Computed values

CsNiCl3 (space group P63/mmc, No. 194) by PBEsol → unit cell dimension a 7.094 Å, lattice parameter c 5.841 Å [observed: a = 7.18, c = 5.93 Å (hexagonal)]
K3LiGe4 (space group Pnma), Sr substituting for K (16-fold site), 1 in 12 by PBE (remark: doubtful) → total spin magnetic moment of the cell 0.495 μB, largest local spin magnetic moment μ_spin 0.098 μB
WMoTe4 (space group Cm, No. 8), free-standing 2D crystal, thickness 1 layer by PBE+D3(BJ) → E_vac − E_VBM 4.75 eV
RuVO4 (space group Cmmm) by LDA → unit cell dimension a 6.468 Å, lattice parameter b 6.567 Å, lattice parameter c 2.734 Å, mass density 6.178 g cm⁻³, mean nearest-neighbour (NN) spacing 1.887 Å, smallest interatomic separation 1.872 Å